| formula | space group | case | functional | remark | log10 of the vacancies per host atom needed to trap half of the N (100 °C) | log10 of the vacancies per host atom needed to trap half of the N (400 °C) | log10 of the vacancies per host atom needed to trap half of the N (800 °C) |
|---|---|---|---|---|---|---|---|
| Al3Ni2 | No. 164 | N bound to the Al vacancy, energetically most favorable Al site | PBEsol on rescaled r²SCAN geometries | not checked against measurements; the lowest interstitial has a host atom off its site, which may take a high barrier to reach; in the undisturbed crystal it would dissolve less, bind to vacancies more strongly and perhaps move faster; includes the vacancy's move to another kind of site | -13.6 | -7.4 | -4.5 |